crystal	method	formation energy referenced to the atom in crystalline Si [eV]
Si diffusion at the SiO₂/Si(110) interface via the O–Si⁴⁺–O path (model A, hop around site 22, ∠Si–O–Si = 142° and 128°)	DFT-HSE06	3.58